First-principles data

Within PBEsol+DMFT at 600 K with no U on the anions, CuMnO2 (space group C2/m) (double counting: following, bands: pbesol, kelvin: 600, wavelength: 633) is found to have a paramagnetic band gap in the DMFT optical calculation of 1.0 eV, a 633 nm optical reflectivity within DMFT of 28 %, a DMFT-calculated linear absorption coefficient for 633 nm light of 10.4 per μm, an E(α = 5 μm⁻¹) in DMFT (insulator) of 1.3 eV and a DMFT solar absorptance of an insulating film 200 nm thick of 63 %.